DFT results

Compound & Symmetry & Case & Method & Remark & Isotropic component of the ⁹¹Zr hyperfine tensor [MHz] \\
\hline
ordered Hf$_{0.5}$Zr$_{0.5}$O$_{2}$ & Pc, no. 7 & N$_\text{O}$-W$_\text{Hf}$ associate, polar orthorhombic phase, Hf and Zr in alternate (001) planes, charge 0, spin 1/2, on the O site with 2 Hf and 1 Zr at a mean 2.11 Å, about C1 symmetry, nucleus: Zr with 7 O at 2.04 to 2.28 Å, 3.4 Å from the atom with the most spin & PBEsol on HSE06 geometries & hardly checked against measurements for such a metal; the isotropic part is numerically unsure by about 3 MHz; the isotropic part lacks core polarization & -19.3 \\
monoclinic ZrO2 & P21/c & Ag on Zr's site, charge -2, spin 1/2, about C1 symmetry, nucleus: Zr with 7 O at 1.97 to 2.28 Å, 3.84 Å from the atom with the most spin & PBEsol on HSE06 geometries & hardly checked against measurements for such a metal; the isotropic part is numerically unsure by about 3 MHz; the isotropic part lacks core polarization & -5.03 \\